| Crystal | Symmetry | System | Functional | Remark | Result | experimental value |
|---|---|---|---|---|---|---|
| orthorhombic Sn5Pb3Si2 | Imm2 | -3% isotropic strain within the (010) plane | SevenNet-0 (machine-learned potential) | doubtful: it relaxed to a cell whose proportions differ from the given one's by over 8% | energy relative to the unstrained cell 8.233 meV/atom; mean in-plane stress, positive in tension -1.208 GPa | - |
| rhombohedral V3MnSe8 | R-3m | - | rev-vdW-DF2 | not the ground state | magnetic moment 0.40 μB/atom | - |
| trigonal In4Ga2P5As | P3m1 | +4.5% strain applied along the [1-100] axis | PET-MAD-S 1.6 (machine-learned potential) | - | energy relative to the unstrained cell 13.15 meV/atom; uniaxial stress, positive in tension 3.944 GPa | - |
| Ge | P43212 | -1.5% biaxial strain in the (100) plane | HSE06 | - | calculated band gap 1.06 eV | - |
| triclinic La2Fe2SiGe3 | P1 | - | r²SCAN+rVV10 | doubtful: it includes the strain energy of another functional's geometry | formation energy -0.50 eV/atom | - |
| orthorhombic RuCo2IrRh2Al6 | Pmm2 | Pmm2 chemical order, 50% hetero-pairs | r2SCAN | - | volume 12.6 Å³/atom | - |
| Cs2CuAuCl2Br4 | I4/mmm | -3% uniaxial strain along [100], other dimensions held | PBE0 | - | calculated band gap 1.77 eV | - |
| orthorhombic ZnGaF5 | Immm | -1.5% strain applied along the [100] axis | HSE06 | doubtful: two programs disagree under PBEsol | energy relative to the unstrained cell 2.065 meV/atom | - |
| orthorhombic CdGeAs2 | Amm2 | - | r2SCAN | - | calculated band gap 0.00 eV | CdGeAs2 (I-42d): band gap = 0.53 eV |
| monoclinic C6H8N2O2 | P21/c | - | optB88-vdW | doubtful: the cell may not be fully relaxed | electron effective mass 2.70 m_e | - |
| trigonal PtNi2 | P-3m1 | - | PBEsol | - | magnetic moment 0.52 μB/atom | - |
| tetragonal FeSn2 | I4/mcm | +4.5% [100]/[001] shear strain | HSE06 | - | magnetic moment 0.77 μB/atom | - |
| orthorhombic Fe7Ni | Cmmm | +3.6% equibiaxial strain in (001), other strain components zero | EAM (force field) | - | energy relative to the unstrained cell 38.95 meV/atom; mean in-plane stress, positive in tension 13.58 GPa | - |
| orthorhombic Cd2ZnSSe2 | Cmc21 | - | evGW0@r²SCAN | - | calculated smallest direct gap 2.163 eV | - |
| tetragonal Y4AuHg | P4/mmm | - | HSE06 | doubtful: it includes the strain energy of another functional's geometry | formation energy -0.45 eV/atom | - |
| monoclinic Ag2GeS3 | Cc | -3% isotropic strain within the (001) plane | r2SCAN | - | hole mass (harmonic mean over directions) 0.415 m_e; energy relative to the unstrained cell 10.62 meV/atom; mean in-plane stress, positive in tension -2.422 GPa | - |
| monoclinic Ag4Sn | C2/m | - | PBEsol | doubtful | density of states within about 0.2 eV of the Fermi level 0.257 states/eV per atom | - |
| trigonal PbCdSnTe3 | P3m1 | +1.2% isotropic strain within the (0001) plane | PBEsol | - | calculated band gap 0.00 eV | - |
| urea phase IV (CH4N2O) | - | P = 1 GPa | PET-MAD-S 1.6+D3(BJ) (machine-learned potential) | - | volume 7.6 Å³/atom | - |
| tetragonal V4Mo3Ru | P4/mmm | - | LDA | - | density of states within about 0.2 eV of the Fermi level 0.644 states/eV per atom | - |
| Bi2AlS4I | C2/m | +1% biaxial strain in the (001) plane | HSE06 | - | calculated band gap 2.22 eV | - |
| hexagonal CsRbLa2O4 | P-6m2 | - | HSE06 | - | calculated band gap 4.47 eV | - |
| tetragonal MgPb3S2SeTe | I4mm | - | r2SCAN | - | volume 28.3 Å³/atom | - |
| tetragonal Cs2Sr2PAs | P4mm | -2.25% isotropic strain within the (001) plane | r2SCAN | - | energy relative to the unstrained cell 4.881 meV/atom; mean in-plane stress, positive in tension -0.836 GPa | - |
| trigonal B6NP4As | P3m1 | P = 5 GPa | r²SCAN0 | - | calculated band gap 1.94 eV | - |
| monoclinic BaLaFeSbO6 | Cm | - | r2SCAN | - | magnetic moment 0.40 μB/atom | - |
| Pd5Ag2Sb | I4/mmm | - | PET-MAD-S 1.6 (machine-learned potential) | - | volume 16.1 Å³/atom | - |
| trigonal NbPt2SSe5 | P3m1 | - | HSE06 | - | density of states within about 0.2 eV of the Fermi level 0.165 states/eV per atom | - |
| orthorhombic In3Al2P3Sb2 | Imm2 | - | PET-OMat-S (machine-learned potential) | - | volume 27.6 Å³/atom | - |
| trigonal BaAlAsPO8 | P3m1 | - | PET-OMAD-S (machine-learned potential) | - | volume 14.3 Å³/atom | - |
| Cu2BrI | - | sheet | HSEsol | - | calculated band gap 2.90 eV | - |
| stannite Cu2HgGeS4 | I-42m | -1% isotropic strain within the (110) plane | MACE-MPA-0+D3(BJ) (machine-learned potential) | - | energy relative to the unstrained cell 1.355 meV/atom; mean in-plane stress, positive in tension -1.108 GPa | - |